DFT results

r²SCAN molecular dynamics predicts that the Mo recoil in molybdenum sulfide (MoS2) (2H polytype, coordination 6 to S, 150-atom box at 0 K, r2SCAN+rVV10-relaxed lattice, recoil direction about 3° from [10-10], 65° away from a neighbour bond, impact parameter 1.4 Å relative to the Mo atom 2.8 Å ahead, single 51.4 eV recoil trajectory) has a PKA kinetic energy at t = 763.47 fs of 0.46 eV and a PKA kinetic energy at t = 1144.77 fs of 0.13 eV.
r²SCAN molecular dynamics predicts that a recoiling O atom in SiO2 (α-quartz structure, bonded to 2 Si, 180-atom cell at 0 K, kicked about 3° off [10-10], 28° from pointing at a bonded neighbour, on a line that passes 0.8 Å from the Si atom 1.4 Å ahead, one trajectory after a recoil of 35.7 eV) has a PKA kinetic energy at t = 27.77 fs of 3.07 eV, a PKA kinetic energy at t = 41.25 fs of 0.74 eV, a PKA kinetic energy at t = 63.06 fs of 0.71 eV, a PKA kinetic energy at t = 94.01 fs of 0.62 eV, a PKA kinetic energy at t = 140.12 fs of 0.74 eV and a PKA kinetic energy at t = 208.23 fs of 0.04 eV.
r²SCAN molecular dynamics gives a recoiling Sb atom in GaSb (F-43m) (bonded to 4 Ga, 144-atom cell at 0 K, kicked along [-0.2 -1 -0.57], 29° from pointing at a bonded neighbour, on a line that passes 1.3 Å from the Ga atom 2.3 Å ahead, one trajectory after a recoil of 14.3 eV) a PKA kinetic energy at t = 865.62 fs of 0.57 eV.
r²SCAN molecular dynamics gives the O recoil in indium gallium zinc oxide (InGaZnO4) (layered, Ga/Zn-ordered structure, axes b < a < c, bonded to 3 In and 1 Zn, 182-atom cell at 0 K, kicked along [0.04 1 0.49], 31° from pointing at a bonded neighbour, on a line that passes 1.1 Å from the O atom 2.6 Å ahead, one trajectory after a recoil of 20.6 eV) (remark: may be off, as a trajectory didn't conserve energy well) a PKA kinetic energy at t = 2.85 fs of 18.90 eV, a PKA kinetic energy at t = 4.29 fs of 16.31 eV, a PKA kinetic energy at t = 5.77 fs of 12.51 eV, a PKA kinetic energy at t = 8.19 fs of 8.06 eV, a PKA kinetic energy at t = 12.29 fs of 8.35 eV and a PKA kinetic energy at t = 19.16 fs of 5.12 eV.
r²SCAN molecular dynamics gives the Sb recoil in Sb2Te3 (tetradymite structure, PKA bonded to 6 Te, 140-atom supercell at 0 K, r2SCAN+rVV10 lattice, recoil about 3° off a bond axis, pointing away from that neighbour, 3° from the nearest bond direction, 127° from the c axis, impact parameter 0.2 Å with the Te atom 3.2 Å ahead, single trajectory at 22.6 eV recoil energy) a PKA kinetic energy at t = 77.58 fs of 0.45 eV, a PKA kinetic energy at t = 113.13 fs of 0.45 eV, a PKA kinetic energy at t = 173.32 fs of 0.46 eV, a PKA kinetic energy at t = 257.43 fs of 0.17 eV, a PKA kinetic energy at t = 384.93 fs of 0.13 eV and a PKA kinetic energy at t = 579.93 fs of 0.09 eV.
r²SCAN molecular dynamics gives the Mg recoil in magnesium oxide (MgO) (#225) (74 eV transferred to an atom coordinated to 6 O, single event, 184 atoms per cell, 0 K, initial momentum along [-1 0.09 0.76], 37° off the direction to a bonded atom, Mg lying 2.9 Å downrange at a lateral offset of 0.5 Å) a PKA kinetic energy at t = 3.25 fs of 69.05 eV, a PKA kinetic energy at t = 4.67 fs of 63.21 eV, a PKA kinetic energy at t = 7.14 fs of 51.35 eV, a PKA kinetic energy at t = 10.48 fs of 15.69 eV, a PKA kinetic energy at t = 15.55 fs of 4.96 eV and a PKA kinetic energy at t = 22.49 fs of 1.36 eV.